{"compound": "lanthanum iron aluminum oxide (La2FeAlO6)", "space_group": "No. 87", "system": "+3% biaxial strain in the (001) plane", "method": "HSE06", "remark": "not the ground state", "direction-averaged in-plane stress σ_ip (positive for tension) [GPa]": 8.292}
{"compound": "Sb2S2Se", "space_group": "No. 166", "system": "-2.25% biaxial strain in the (0001) plane", "method": "r2SCAN+D3(BJ)", "direction-averaged in-plane stress σ_ip (positive for tension) [GPa]": -2.583}
{"compound": "As2OSeS", "space_group": "No. 1", "system": "-1.6% biaxial strain in the (010) plane", "method": "LDA", "remark": "doubtful: it relaxed to a cell whose proportions differ from the given one's by over 8%", "direction-averaged in-plane stress σ_ip (positive for tension) [GPa]": -0.555}
{"compound": "AlKSbH", "space_group": "No. 160", "system": "+1% biaxial strain in the (0001) plane", "method": "vdW-DF3-opt1", "direction-averaged in-plane stress σ_ip (positive for tension) [GPa]": 0.841}
{"compound": "HgCdSTe", "space_group": "No. 160", "system": "-3.6% biaxial strain in the (10-10) plane, other dimensions held", "method": "r2SCAN", "direction-averaged in-plane stress σ_ip (positive for tension) [GPa]": -4.374}
{"compound": "NiCoTe2O2", "space_group": "No. 99", "system": "+2.4% biaxial strain in the (001) plane, other dimensions held", "method": "r2SCAN", "remark": "doubtful", "direction-averaged in-plane stress σ_ip (positive for tension) [GPa]": -1.226}
{"compound": "indium gallium telluride (In2GaTe3)", "space_group": "No. 164", "system": "-1% biaxial strain in the (0001) plane", "method": "PBEsol", "direction-averaged in-plane stress σ_ip (positive for tension) [GPa]": -0.623}
{"compound": "Y3Rh2Ag intermetallic", "space_group": "No. 123", "system": "+1.5% biaxial strain in the (001) plane", "method": "HSE06", "direction-averaged in-plane stress σ_ip (positive for tension) [GPa]": 2.446}
{"compound": "BaSiF6", "space_group": "Fm-3m", "system": "+4.5% biaxial strain in the (001) plane", "method": "PBEsol", "direction-averaged in-plane stress σ_ip (positive for tension) [GPa]": 3.885}
{"compound": "antiperovskite InTi3N", "system": "-2% biaxial strain in the (001) plane", "method": "rVV10", "direction-averaged in-plane stress σ_ip (positive for tension) [GPa]": -1.741}
{"compound": "Sn2ZrS5Se", "space_group": "No. 156", "system": "+1.6% biaxial strain in the (0001) plane", "method": "SCAN+rVV10", "direction-averaged in-plane stress σ_ip (positive for tension) [GPa]": 2.388}
{"compound": "strontium metavanadate", "space_group": "No. 12", "system": "+2.4% biaxial strain in the (010) plane", "method": "r2SCAN", "remark": "doubtful: two programs disagree under PBEsol", "direction-averaged in-plane stress σ_ip (positive for tension) [GPa]": 1.513}